Calculated properties

Q: What does DFT (PBEsol) give for Ti₅V₃N₂ [I4/mmm] (remark: doubtful: the cell and its end members may not have kept one structure)?
A: The ΔE_mix vs. Pm3̄m Ti₄N and Pm3̄m V₄N is -6.225 meV atom⁻¹.